Calculated properties

KNbO3 (space group Amm2), electrons by r2SCAN + SOC -> S at carrier concentration 1e+18 cm⁻³ and T = 900 K -663 μV K⁻¹, S at carrier concentration 1e+19 cm⁻³ and T = 900 K -467 μV K⁻¹, S at carrier concentration 1e+20 cm⁻³ and T = 900 K -285 μV K⁻¹, S at carrier concentration 1e+21 cm⁻³ and T = 900 K -154 μV K⁻¹
AsSc₂Te (space group R3̄m) by PBEsol + SOC -> ωp (E ∥ a) 4.3 eV, plasma frequency ωp along c 2.7 eV
zinc blende AlP (space group F4̄3m), hole carriers by HSE06 + SOC -> S at carrier concentration 1e+18 cm⁻³ and T = 300 K 586 μV K⁻¹, S at carrier concentration 1e+19 cm⁻³ and T = 300 K 390 μV K⁻¹, S at carrier concentration 1e+20 cm⁻³ and T = 300 K 205 μV K⁻¹, S at carrier concentration 1e+21 cm⁻³ and T = 300 K 64 μV K⁻¹
FeO₆Sr₂Ta (space group P2₁/c) by HSE -> high-frequency dielectric constant 4.51, index of refraction (n) 2.12, optical anisotropy Δn 0.010, sub-bandgap reflectance 0.129, electronic polarizability volume 16.1 Å³ per formula unit